Simulation summary

crystal, space group, case, functional, remark, static dielectric constant, expt.
O₃PbTi, "P2₁/m, no. 11", -, DFT (PBEsol), -, 24.8, "O3PbTi (phase not stated): static permittivity 200 (approximate, ceramic with O3PbTi main phase)"
RbCuO, I4/mmm, -, DFT (r2SCAN), -, 6.5, -
Al₂CaO₄, "P2₁/m, no. 11", -, DFT (PBEsol), -, 10.5, -
SnSi5N8, Pm, -, DFT (r2SCAN), -, 8.9, -
Al₂BaCaIn₂Te₈, "P422, no. 89", -2% equibiaxial strain in (001), DFT (r2SCAN), -, 11.9, -
CaCl₄Pb, "P4/mmm, no. 123", -, DFT (PBEsol), -, 16.7, -
Ca₂GeSe₄, "Ama2, no. 40", in the Sr₂GeSe₄ lattice, DFT (PBEsol), -, 16.2, -
Mg₃S₃Se₂Zn₂, "R3m, no. 160", -, DFT (PBEsol), -, 8.0, -
BaO₆PdS₂, "C2/c, no. 15", -, DFT (r2SCAN), -, 7.4, -
Al3InO4, Amm2, -, PBEsol+D3(BJ)-ATM, -, 9.4, -
Zn2Cd3SeS4, Cm, -, DFT (PBEsol), doubtful, 9.9, -
Mg3ZnGe2O8, R-3m, -, DFT (r2SCAN), -, 9.1, -
BaLaO₆SrTa, "R3, no. 146", -, DFT (PBEsol), -, 34.2, -
Na₂O₆SnTe, "R3, no. 146", +1% uniaxial deformation along [0001], DFT (PBEsol), -, 8.2, -
Ag₂HgI₄, "P4̄2m, no. 111", -, DFT (PBEsol), doubtful, 9.0, -
O₁₀Sr₄Ti₃, "I4/mmm, no. 139", -0.5% equibiaxial strain in (001), DFT (r2SCAN), -, 169.0, "unstrained O10Sr4Ti3 (I4/mmm): static permittivity 76.1 (ceramic, at 2.2 GHz)"
GePt₂SiZr₂, "R3m, no. 160", -, DFT (PBEsol), -, 20.4, -
Mg2PN3, Cmc21, -, r2SCAN+D3(BJ), -, 9.1, -
MoN₄W, "Pmm2, no. 25", -, DFT (PBEsol), -, 14.4, -
Ag₄BrCl₃, "Pm3̄m, no. 221", -, DFT (PBEsol), -, 13.6, -
H₂LuO₂Y, "P4̄m2, no. 115", in the LaYO₂H₂ lattice, DFT (PBEsol), -, 25.7, -
GeN₂OSi, "P2₁, no. 4", -, DFT (r2SCAN), -, 6.5, -
BeZnSnSiP4, I-4, on the lattice of BeCdSnSiP4, DFT (PBEsol), -, 13.3, -
LaLuO₆Y₂, "P3m1, no. 156", -0.5% equibiaxial strain in (0001), DFT (PBEsol), -, 21.5, -